{"formula": "CrSbSe3", "sg": "Pnma", "case": "Ni substituting for Cr, 1 in 8", "xc": "r2SCAN+rVV10", "remark": "doubtful: it includes the strain energy of another functional's geometry", "substitution energy [eV]": 1.72}
{"formula": "Sc2Pd2Ge", "sg": "C2/c", "case": "Cu substituting for Pd, 1 in 12", "xc": "r2SCAN+SOC", "remark": "doubtful: it includes the strain energy of another functional's geometry", "substitution energy [eV]": 0.99}
{"formula": "ordered In0.5Ga0.5As", "sg": "Pmm2", "case": "As-site Bi (next to 3 Ga and 1 In), 1 of 12 replaced", "xc": "rVV10", "remark": "doubtful: it includes the strain energy of another functional's geometry", "substitution energy [eV]": 0.84}
{"formula": "silicon carbide", "sg": "P3m1", "case": "Si-site W (site 1 of 5), 1 of 20 replaced", "xc": "hybrid DFT (HSE06)", "remark": "doubtful: it includes the strain energy of another functional's geometry", "substitution energy [eV]": 4.89}
{"formula": "ordered ZnS0.625Te0.375", "sg": "P3m1", "case": "Zn-site Hg (site 6 of 8), 1 of 32 replaced", "xc": "DFT (PBEsol)", "substitution energy [eV]": 1.12}
{"formula": "cubic indium phosphide", "sg": "F-43m", "case": "In-site B, 1 of 16 replaced", "xc": "hybrid DFT (HSE06)", "remark": "doubtful: it includes the strain energy of another functional's geometry", "substitution energy [eV]": 1.53}
{"formula": "ε-FeSi-type nickel monosilicide", "case": "Ni-site Bi, 1 of 16 replaced", "xc": "hybrid DFT (HSE06)", "remark": "doubtful: it includes the strain energy of another functional's geometry", "substitution energy [eV]": 5.78}
{"formula": "NaHf2N3", "sg": "P-3m1", "case": "Na-site K, 1 of 4 replaced", "xc": "r2SCAN+SOC", "substitution energy [eV]": 0.79}